First-principles data

When an O atom (bonded to 2 In, 1 Ga and 1 Zn; 3.87 Å from the defect) at an O vacancy holding one H (charge -1; as H on metal; the missing O was bonded to 1 In, 1 Ga and 2 Zn; nearest metals Zn at 1.6 Å, Zn at 1.9 Å, Ga at 2.2 Å, In at 2.6 Å and Ga at 3.0 Å) in a-InGaZnO₄ cooled at a rate of 3 × 10¹² K/s is calculated with r²SCAN (remark: such values missed their lab check; a learned potential made the glass; metals trap two of the electrons, and in HSE06 such forms are almost never as stable as charge +1), the quadrupole coupling C_Q of ¹⁷O is -2.46 MHz and the field-gradient asymmetry η is 0.14.
When the etch step (*O)SiF3 + CF2(g) → SiF3-CF2-*O (CF2 inserting into the Si-O back bond; once the site has reacted with 1 HF) on a-SiO₂ with F at an areal density of 4.1 × 10¹⁴ cm⁻² (at a site with one Si that starts bonded to F at 1.56, F at 1.57, F at 1.57 and O at 1.61 Å, whose 1.61 Å bond breaks, 1.45 nm² cell) is calculated with r2SCAN+rVV10 (remark: not checked against measurements; one patch of a glass that a learned potential made; one site of one small amorphous model; the surface is metastable, as it has a lower form), the adsorption energy before reaction (negative if bound) is -0.22 eV and the reaction energy (from the separated reactants to the product) is -1.10 eV.